| Formula | Symmetry | Case | Theory | Result |
|---|---|---|---|---|
| Mg3Rh2Al7 | C2/c | - | r²SCAN | orbital-resolved DOS at EF for Rh 4d (eV⁻¹ per Rh atom) 0.29; orbital-resolved DOS at EF for Al 3p (eV⁻¹ per Al atom) 0.30 |
| Ta2RuTe4 | P-1 | - | r2SCAN+rVV10 | number of electrons in occupied 5p states per Te atom 4.2; occupied Te 5p band centre relative to EF -3.12 eV |
| Ba3Y2ReO9 | P-3m1 | - | r²SCAN | number of electrons in occupied 2p states per O atom 5.0; occupied O 2p band centre relative to EF -3.87 eV |
| Sr2Ag7Al3 | P2/m | - | r²SCAN | Sr-site Vzz 3.70 ×10²¹ V/m²; EFG asymmetry parameter η at the Sr site 0.36; magnitude of CQ(Sr) 27.3 MHz; highest zero-field quadrupole resonance frequency of the Sr nuclei 4.50 MHz |
| Sc6SbAs3P2 | C2/m | - | r²SCAN | average volume per atom 21 A^3/atom |
| AuCoHf4P2 | Pm | - | r²SCAN | average Bader volume of Hf 14.1 Å^3; average Bader volume of Co 17.5 Å^3; average Bader volume of Au 24.1 Å^3; average Bader volume of P 19.8 Å^3 |
| Rb3As | P63/mmc | - | r2SCAN+rVV10 | bulk modulus 13 GPa |
| Fr2RbInF6 | Fm-3m | - | r²SCAN | Fr-site Vzz 0.00 ×10²¹ V/m²; Rb-site Vzz 0.00 ×10²¹ V/m²; In-site Vzz 0.00 ×10²¹ V/m²; F-site Vzz 6.34 ×10²¹ V/m²; EFG asymmetry parameter η at the F site 0.00 |
| RhBa6Sb2 | P-62m | 121Sb Mössbauer spectroscopy | r2SCAN+rVV10 | Sb isomer shift δ (vs. InSb) 1.20 mm/s; Sb quadrupole coupling constant 1.03 mm/s; Sb-site Vzz -2.35 ×10²¹ V/m²; EFG asymmetry parameter η at the Sb site 0.00 |
| ZrAgRbSe3 | P21/m | - | r2SCAN+rVV10 | Zr-site Vzz -4.78 ×10²¹ V/m²; EFG asymmetry parameter η at the Zr site 0.50; magnitude of CQ(Zr) 20.3 MHz; highest zero-field quadrupole resonance frequency of the Zr nuclei 5.84 MHz |
| PdNi4La2As3 | P-4m2 | - | r²SCAN | number of electrons in occupied 4d states per Pd atom 9.3; occupied Pd 4d band centre relative to EF -3.07 eV; number of electrons in occupied 4s states per As atom 1.5; occupied As 4s band centre relative to EF -11.68 eV; number of electrons in occupied 4p states per As atom 3.8; occupied As 4p band centre relative to EF -4.03 eV |
| Rb3Np3TiS8 | R-3m | - | r2SCAN+rVV10 | computed band gap 0.0 eV |
| TaAlGe | F222 | - | r²SCAN | number of electrons in occupied 5d states per Ta atom 4.3; occupied Ta 5d band centre relative to EF -2.06 eV; number of electrons in occupied 3p states per Al atom 2.1; occupied Al 3p band centre relative to EF -3.54 eV; number of electrons in occupied 4s states per Ge atom 1.3; occupied Ge 4s band centre relative to EF -8.52 eV |
| Ti3Ru4Ge | Pmmm | - | r²SCAN | ⟨q_Bader⟩(Ti) 1.47 e; ⟨q_Bader⟩(Ru) -1.13 e; ⟨q_Bader⟩(Ge) 0.10 e |
| AuV2Ti | P42/mmc | - | r²SCAN | resistivity–mean free path product along the worst axis 20.7 ×10⁻¹⁶ Ω m² |
| ReLaBa2O6 | Fm-3m | - | r²SCAN | imaginary part of the interband dielectric function at 0.5 eV 0.40; imaginary part of the interband dielectric function at 0.75 eV 0.10; imaginary part of the interband dielectric function at 1 eV 0.02; imaginary part of the interband dielectric function at 1.25 eV 0.00; imaginary part of the interband dielectric function at 1.5 eV 0.00; imaginary part of the interband dielectric function at 2 eV 0.00 |